First-principles data

Compound	Symmetry	System	Functional	Volume [Å³ per atom]
Mn6Fe7	R3m	no spin	r²SCAN	10.4